First-principles data

| compound | space group | functional | mixing energy relative to Ga3AlN4 and In3AlN4 in the Pm structure [meV per atom] |
|---|---|---|---|
| In2GaAlN4 | Pm | MACE-MPA-0 (machine-learned potential) | -0.520 |